DFT results

PBE0-D3(BJ) gives the gas-phase reaction V(NtBu)(OiPr)3 → V(NtBu)(OH)(OiPr)2 + propene (remark: not checked against measurements) an enthalpy change of the reaction at 298 K of 83.7 kJ mol⁻¹ and a reaction entropy at 298 K and 1 bar of 197 J/(mol K).